CdZn2STeSe in Cm, no. 8 was studied in HSE06, where its average distance d_avg from Te to the 4 nearest atoms equals 2.657 Å and its average distance d_avg from Se to the 4 nearest atoms equals 2.517 Å. Within HSE06, Zn3STe2 in Cc, no. 9 is found to have an average distance d_avg from Te to the 4 nearest atoms of 2.650 Å. ordered CdS0.75Te0.125Se0.125 in Pm, no. 6 was studied in HSE06, where its average distance d_avg from Te to the 4 nearest atoms equals 2.766 Å and its average distance d_avg from Se to the 4 nearest atoms equals 2.640 Å. Within PBEsol, CdHgZn2Te2Se2 in Pm is found to have an average distance d_avg from Te to the 4 nearest atoms of 2.714 Å and an average distance d_avg from Se to the 4 nearest atoms of 2.566 Å. ordered Cu2SiTe2.5Se0.5 in P1, no. 1 was studied in HSE06, where its average distance d_avg from Te to the 4 nearest atoms equals 2.561 Å. Within r2SCAN, Cr4AgZnTe5Se3 in Cm is found to have an average distance d_avg from Te to the 4 nearest atoms of 2.715 Å and an average distance d_avg from Se to the 4 nearest atoms of 2.570 Å. LiCdInTe2Se in P1 was studied in HSE06, where its average distance d_avg from Te to the 4 nearest atoms equals 2.831 Å. Within HSE06, ordered Cu2HgSiTe2.5S1.5 in P1, no. 1 is found to have an average distance d_avg from Te to the 4 nearest atoms of 2.631 Å. Within PBEsol, Sn2GeTeSe3 in Cm is found to have an average distance d_avg from Te to the 4 nearest atoms of 2.959 Å and an average distance d_avg from Se to the 4 nearest atoms of 2.820 Å. Within HSE06, MgCu2SiTeS3 in Pmn21, no. 31 is found to have an average distance d_avg from Te to the 4 nearest atoms of 2.594 Å. Within HSE06, MgAg2SnTeSe3 in Cm, no. 8 is found to have an average distance d_avg from Te to the 4 nearest atoms of 2.781 Å and an average distance d_avg from Se to the 4 nearest atoms of 2.626 Å. SnTeO5 in C2/c, no. 15 was studied in HSE06 (remark: doubtful: two programs disagree under PBEsol), where its average distance d_avg from Te to the 4 nearest atoms equals 1.808 Å. Within r2SCAN, CaBiTe2Br in C2/m is found to have an average distance d_avg from Te to the 4 nearest atoms of 3.133 Å. ordered AgInTe1.5Se0.5 in C2, no. 5 was studied in r2SCAN, where its average distance d_avg from Te to the 4 nearest atoms equals 2.802 Å and its average distance d_avg from Se to the 4 nearest atoms equals 2.654 Å. ordered BeMg2Te1.5SeS0.5 in Cm, no. 8 was studied in HSE06, where its average distance d_avg from Te to the 4 nearest atoms equals 2.657 Å and its average distance d_avg from S to the 4 nearest atoms equals 2.379 Å. ordered Cd0.6Zn0.4Se0.2Te0.4S0.4 in Pm, no. 6 was studied in PBEsol, where its average distance d_avg from Te to the 4 nearest atoms equals 2.690 Å and its average distance d_avg from S to the 4 nearest atoms equals 2.479 Å. Within HSE06, AgAlSTe in Cc is found to have an average distance d_avg from Te to the 4 nearest atoms of 2.710 Å. Within r2SCAN, ordered AgGaTe0.25S0.25Se1.5 in P1, no. 1 is found to have an average distance d_avg from Te to the 4 nearest atoms of 2.749 Å.